Calculated properties

[r2SCAN] symmetric [1-10] tilt grain boundary on the (332) plane in beta-tin (remark: not checked against measurements; r2SCAN puts another bulk phase lower): interfacial work of separation = 0.88 J/m²
[harmonic transition-state theory on RPBE//rev-vdW-DF2] dissociation of adsorbed MoBr4 into adsorbed MoBr3 and Br on I-precovered Mo(110) (5.3 I atoms per nm²), surface cell area 1.12 nm² (remark: the barrier may be too high, as the path starts above the reactants' lowest state; the layer rearranges into a higher form than its reference, and a lower one may exist; the barrier may be too low, as DFT didn't follow the whole path): log10(reaction probability per collision from the gas) at 300 °C, site blocking by the layer ignored = -13.7
[r2SCAN + Landauer transport] B impurity at the bcc W Σ9 (114)[1-10] symmetric tilt GB, interstitial dopant, areal concentration 4.69×10¹⁸ m⁻² (remark: this method missed its lab check on pure metals' clean boundaries; the functionals differ widely on the added resistance; may not be converged): solute-induced increase in specific grain boundary resistance = 0.24 fΩ m², RA = 1.56 fΩ m², R̄ = 57.6 %, areal Landauer conductance = 0.3685 ×10¹⁵ S/m²
[PBEsol ΔSCF on r2SCAN+rVV10 geometries] bare NiSi(010), in the setting Pnma, whose b is the shortest axis, surface Si atom (bonded to 4 Ni and Si, and to Al of the adsorbate; 0.2 Å above the adsorbate-free surface's top heavy atom) beside reacted AlMe2(OiPr) (split into C4H10AlO (on Ni and Si) and CH3 (on Si)), coverage 0.44 per nm² (remark: its lab check passed, but had no case like this; the thin slab distorts; the surface is metastable, as it has a lower form; other products may be lower): binding energy of the Si 2p3/2 photoemission line (zero at the Fermi level, calibrated using one measured line) = 98.99 eV, Si 2p3/2 binding energy shift relative to the substrate peak = -0.77 eV
[PBEsol + Boltzmann transport with a constant relaxation time] BaRh2Si2 [P21/c], r2SCAN structure, axes b < c < a (remark: the same calculation in r2SCAN missed its lab check on Hall coefficients for a constant mean free path; the mean Hall coefficient's sign depends on the scattering that is assumed; so anisotropic that a polycrystal's value can lie far from the mean): direction-averaged initial slope dρ_H/dB of the ordinary Hall resistivity at 295 K (negative if electron-like) = -1.39 ×10⁻¹⁰ m³/C
[harmonic transition-state theory on RPBE//rev-vdW-DF2] surface reaction CCCHCHCC_ads → CCHCHCC_ads + C_ads at the Al/Ni-terminated (110) surface of NiAl: base-10 logarithm of the forward reaction rate constant in s⁻¹ at 200 °C = -7.3, base-10 logarithm of the forward reaction rate constant in s⁻¹ at 300 °C = -3.8, base-10 logarithm of the forward reaction rate constant in s⁻¹ at 400 °C = -1.4, log10 of the reverse reaction rate per site in s⁻¹ at unit coverages and 300 °C = 1.4
[ωB97M-V//ωB97X-D3(BJ)] the gas-phase dissociative electron attachment e⁻ + SiMe(CF3) → SiMe + CF3⁻ (remark: not checked against measurements): thermodynamic energy threshold E_thr at 0 K = 1.43 eV
[ωB97M-V//ωB97X-D3(BJ)] gas-phase dissociation HfMeF⁺ → HfF⁺ + CH3 (remark: not checked against measurements; spin-contaminated): ΔE of dissociation at 0 K = 3.06 eV
[PBE0-D3(BJ)//ωB97X-D3(BJ)] the gas-phase dissociative electron attachment e⁻ + SiH2FCl → SiHFCl + H⁻ (remark: not checked against measurements): thermodynamic energy threshold E_thr at 0 K = 3.19 eV
[r2SCAN+rVV10] wurtzite-structure AlN with 27.1% of its cation sites occupied by Sc, (0001)-oriented film at 0% biaxial strain, single Al35Sc13N48 special quasirandom structure: (Z*11 + Z*22)/2 of Al, mean, with axis 3 along c = 2.61 e, mean Born effective charge of aluminum parallel to the c axis = 2.74 e, (Z*11 + Z*22)/2 of Sc, mean, with axis 3 along c = 2.99 e, mean Born effective charge of scandium parallel to the c axis = 3.22 e, (Z*11 + Z*22)/2 of N, mean, with axis 3 along c = -2.71 e, mean Born effective charge of nitrogen parallel to the c axis = -2.87 e
[HSE06] H interstitial near the Si(110) interface with SiO2, 7.7 Å into Si, measured from interface 1, 2 Si bonds (q = +1), 1 Si bonds (q = -1) (remark: one site in one model): net magnetic moment (spin only) in charge state 0 = 1 Bohr magnetons, shortest bond length of the H atom, to Si, charge state 0 = 1.601 Å, IAO charge on the hydrogen atom (q = 0) = -0.11 e, maximum Hirshfeld spin moment on a single atom (Si), charge state 0 = 0.22 Bohr magnetons
[r2SCAN+rVV10] bare (0001) face of ruthenium, reaction [C2H3O2]* + HfCpCl3 → Cl* + [C2H3O2]Hf(C5H5)Cl2* (HfCpCl3 = trichloro(cyclopentadienyl)hafnium) at a full inhibitor layer of acetic acid (bound by AcOH → C2H3O2* + ½ H2; 7.6 per nm²), 1.57 nm² supercell (remark: not checked against measurements; a product has no bond to the surface, and might desorb): E(adsorbed products) − E(separated reactants) = -0.81 eV
[ωB97M-V//ωB97X-D3(BJ)] gas-phase reaction Hf(CH3O)(MeCp)2(CH3) + SiH3NHSiH3 → Hf(N(SiH3)2)(CH3O)(MeCp)2 + CH4, second reactant: a molecular model of an imide bridge; surface modeled: silicon nitride: Eckart tunneling correction factor for the highest transition state at 100 °C = 3.7, Eckart tunneling correction factor for the highest transition state at 200 °C = 2.1, Eckart tunneling correction factor for the highest transition state at 300 °C = 1.6, Eckart tunneling correction factor for the highest transition state at 400 °C = 1.4
[a collision-limit estimate on PBE0-D3(BJ)] gas-phase reaction SiF → Si + F (remark: not checked against measurements): log10 of the upper-bound first-order rate constant (s⁻¹) in the high-pressure limit at 200 °C = -48.2, log10 of the upper-bound first-order rate constant (s⁻¹) in the high-pressure limit at 300 °C = -37.1, log10 of the upper-bound first-order rate constant (s⁻¹) in the high-pressure limit at 400 °C = -29.3
[r2SCAN ΔSCF] zinc-blende SiGe, fluorine–tin complex (F_i–Sn_Ge), an ordered alloy, charge +1, atom: Sn with 1 F at 2.13 Å and 3 Si at 2.50 to 2.52 Å, part of the defect (remark: such values missed their lab check, which had only other elements; the reference defect: metastable, as the same atoms form a lower defect; one k-point can split like atoms by about 0.3 eV): Sn 3d core-level binding energy shift relative to substitutional Sn on the Ge site in charge state 0 = 1.03 eV, initial-state component of the Sn 3d XPS chemical shift, referenced to tin substituting for germanium in the 0 charge state = 0.97 eV, Sn 3d XPS shift due to final-state effects (referenced to tin substituting for germanium in the 0 charge state) = 0.06 eV
[B3LYP-D4/C-PCM] second transition state in the aqueous cleavage of the Si-H bond of Si(GeH3)(SiH3)2-H (a cluster model of SiGe) by HF, 3 further explicit waters, etchant at 1 mol/L, associative path; at this point: Si-H breaks and H transfer: Si–H distance to the leaving group = 1.847 Å, imaginary frequency magnitude = 631 cm-1
[r2SCAN+rVV10] RuO4(ads) on freestanding ML-WSe2, adsorbed as the whole molecule, 0.66 per square nanometre (remark: the gap nearly closes, so it's sensitive to the cell and method): smallest interatomic distance between non-bonded adsorbate Ru and surface Se atoms = 3.81 Å, maximum change in Ru–O bond length upon adsorption = 0.009 Å
[HSE06] beta-Ga2O3 [C2/m], F migration by the vacancy mechanism, path: the lowest for long-range travel along one line, on O's site, paired with a vacancy of O, charge +1 (remark: a rival form or path lies close; not checked against measurements): ΔVm (> 0 if the migration barrier rises under compression) = 4.2 Å³, dE_m/dε for in-plane biaxial strain, (001) plane (ε > 0 in tension) = -120 meV/%, slope of the hopping barrier versus tensile strain for uniaxial loading along [100] = 116 meV/%
[HSE06] (SH)_Se in free-standing monolayer 2H-MoSe2 (remark: not checked against measurements): formation energy when neutral (from α-S, H2 gas and solid Se) = 1.04 eV
[transition-state theory on HSE06-D3(BJ)//r2SCAN+rVV10] OH/NH-covered β-Si3N4(0001), with 6.0 OH nm⁻² and 6.0 NH nm⁻², reaction N-H* + Ru(dmpd)2 → N-Ru(dmpd)* + Hdmpd (Ru(dmpd)2 = bis(2,4-dimethylpentadienyl)ruthenium), lateral cell area 1.50 nm², under 10 Pa of gas (remark: r2SCAN+rVV10 missed its lab check on sticking probabilities; a higher saddle may lie on the way; the slab has a lower form; with estimated vibrations): common logarithm of the net per-site reaction rate in s⁻¹ at 150 °C, competition from other reactions ignored = -17.4, common logarithm of the net per-site reaction rate in s⁻¹ at 250 °C, competition from other reactions ignored = -14.3, common logarithm of the net per-site reaction rate in s⁻¹ at 350 °C, competition from other reactions ignored = -12.1, common logarithm of the net per-site reaction rate in s⁻¹ at 450 °C, competition from other reactions ignored = -10.5
[HSE06 at r2SCAN's lattice] hexagonal gallium mononitride, hydrogen–germanium complex (H_i–Ge_Ga), charge 0, Cs symmetry, local vibrational mode: the 3rd highest of 3: harmonic wavenumber ν̃ = 1273 cm-1
[PBE0-D3(BJ)//ωB97X-D3(BJ)] gas-phase dissociation CH2FCHF → CHF=CHF + H, parent molecule: 1,2-difluoroethyl radical (remark: not checked against measurements): BDE(0 K) = 1.70 eV
[PBEsol] rutile TiO2 codoped with 1 La_Ti and 1 F_O per 8 f.u., lowest-energy arrangement identified, zero stress, space group P1, ideal rutile cell setting with a ≤ b (remark: the same calculation in r2SCAN+rVV10 missed its lab check; the rutile cell is partly reconstructed; the cell is polar, so this may be a frozen ferroelectric's response; undoped rutile TiO2 comes out much too soft): soft TO mode frequency for E ∥ a = 211 cm-1, soft-mode frequency (E ∥ b) = 211 cm-1, frequency of the c-polarised soft phonon = 205 cm-1, a-axis soft-mode contribution normalized to the a-axis ionic dielectric constant = 0.22, Δε_soft/ε_ion along b = 0.19, soft-mode share of the c-axis lattice permittivity = 0.14
[r2SCAN + Boltzmann transport with a constant mean free path] W3Ni2N [P4_132], r²SCAN geometry (remark: this method missed its lab check; the bands' parts of the mean Hall coefficient nearly cancel, so unequal scattering could change even its sign): ordinary low-field Hall coefficient RH at 295 K (negative for electrons) = 2.58 ×10⁻¹⁰ m³/C